DFT results

According to r2SCAN, tetragonal Sr2Rb2AsSb (P4mm) has a formation energy of -0.96 eV/atom.
At the rVV10 level, ZrTi2Se6 (P-3m1) (-3.6% uniaxial strain along [1-100]) shows a density of states within about 0.2 eV of the Fermi level of 0.287 states/eV per atom, an energy relative to the unstrained cell of 9.387 meV/atom and a uniaxial stress, positive in tension of -3.583 GPa.
At the r2SCAN level, tetragonal TiB (titanium boride) (I41/amd) shows a phonon-limited resistivity at 300 K of 20.3 μΩ cm. Experimentally, TiB (Pnma) has a resistivity of 40 μΩ cm (293 K).
At the PBEsol level, orthorhombic ScGaAl2N4 (scandium gallium aluminum nitride) (Cmmm) (-1.5% uniaxial strain along [100]) shows a lowest optical phonon at the zone centre (negative if imaginary) of 191.0 cm⁻¹.
At the r²SCAN+rVV10 level, orthorhombic Si2CN4 (Aea2) (+1.2% uniaxial strain along [100]) shows a volume of 13.2 Å³/atom.
According to MS-B86bl, monoclinic In4SeS3 (Pm) has a hole mass (harmonic mean over directions) of 0.319 m_e.
At the optB88-vdW level, monoclinic NbTiCN (P21/m) (remark: doubtful: it includes the strain energy of another functional's geometry) shows a formation energy of -1.36 eV/atom.
According to LDA, tetragonal Zr-Ti-Ni compound Zr2TiNi (P4/mmm) has a volume of 17.0 Å³/atom.
At the r2SCAN level, Sc2In2Ga3N7 (R3m) shows a hole mass (harmonic mean over directions) of 0.610 m_e.
According to PBEsol, CuAg (P4/nmm) (remark: doubtful) has a mean Fermi velocity of 10.85 10⁵ m/s.
According to r2SCAN, triclinic Al2AgCuSe2Te2 (P1) has a lowest optical phonon at the zone centre (negative if imaginary) of 44.58 cm⁻¹.
At the rev-vdW-DF2 level, trigonal Nb3Se2Te4 (P3m1) (at 4 GPa) shows a volume of 24.6 Å³/atom.
At the r2SCAN level, triclinic Ag2BaSiS3Se (P1) shows a static dielectric constant of 11.8.
According to PBEsol, monoclinic La4NAsSb2 (P2/m) has a lowest optical phonon at the zone centre (negative if imaginary) of -134.9 cm⁻¹.
At the HSEsol level, orthorhombic In3Zn3Co3Zr2Hf (Imm2) (+0.5% biaxial strain in the (001) plane) (remark: doubtful: the gap is so narrow that the bands may be crossed or inverted) shows a calculated smallest direct gap of 0.375 eV.
At the rigid-ion Morse (force field) level, rhombohedral MgZnO2 (magnesium zinc oxide) (R3m) (-1.5% uniaxial strain along [11-20]) shows an energy relative to the unstrained cell of 0.795 meV/atom and a uniaxial stress, positive in tension of -1.462 GPa.
At the PBEsol level, CsKH2I4 (I422) shows a volume of 37.6 Å³/atom.
According to MACE-MPA-0 (machine-learned potential), W2NbC2Si (Amm2) has a formation energy of -0.02 eV/atom.
According to rVV10, trigonal AlPSnS (P3m1) has a formation energy of -0.45 eV/atom.
According to HSE06, cubic ReO3 (remark: without LO-TO splitting) has a highest zone-center phonon frequency of 720 cm-1.
At the r²SCAN-L level, hexagonal Zr6Ge2Al (P-62m) shows a volume of 20.6 Å³/atom.
According to r2SCAN, RbTlGe2Cl6 (R3) (remark: doubtful: it relaxed to a cell whose proportions differ from the given one's by over 8%) has a volume of 31.0 Å³/atom.
According to SOGGA, hexagonal PdWP2 (palladium tungsten phosphide) (P63/mmc) has a formation energy of -0.47 eV/atom.
According to DD-RSH-CAM, rhombohedral LiBrF6 (R-3m) has a calculated band gap of 7.79 eV.
According to optB86b-vdW, Pb2Sn2S3Te (Pmmm) has a formation energy of -0.53 eV/atom.
At the HSE06 level, Ba5Te3SSe (Cm) (+3.6% shear strain between [001] and [010]) shows a lowest optical phonon at the zone centre (negative if imaginary) of 44.12 cm⁻¹.
At the HSE06+D3(BJ) level, 1T-TiSe2 (+1.2% uniaxial strain along [11-20]) shows a density of states within about 0.2 eV of the Fermi level of 0.091 states/eV per atom.
At the r²SCANh level, rhombohedral RbPt2Se3 (rubidium platinum selenide) (R-3m) (on the lattice of CsPt2Se3) shows a calculated smallest direct gap of 1.809 eV.
At the HLE17 level, Be2Zn2TeS3 (Cm) shows a hole mass (harmonic mean over directions) of 0.463 m_e.
According to r2SCAN, orthorhombic Si2N2O (Cmc21) (-1.5% uniaxial strain along [001]) has a calculated smallest direct gap of 5.734 eV.
According to GW (G0W0@HSE06), rhombohedral CaTiO3 (calcium titanium oxide) (R3c) has a calculated band gap of 4.81 eV. As measured, CaTiO3 (Pnma) has a band gap of 3.6 eV (approximate).
At the PET-OMAD-S+D3(BJ) (machine-learned potential) level, BiAlSe3 (R3m) shows a formation energy of -0.55 eV/atom.